Calculated properties

Within r2SCAN meta-GGA, Au1 C3 Ta2 V2 [P63/mmc] is found to have a mean Bader effective charge Q_B of Ta of 1.95 e, a mean Bader effective charge Q_B of V of 1.37 e, a mean Bader effective charge Q_B of Au of -0.88 e and a mean Bader effective charge Q_B of C of -1.92 e.